Fe$_{2}$YSr$_{3}$O$_{9}$ (space group P$\bar{3}$m1); HSE06; calculated band gap 0.0 eV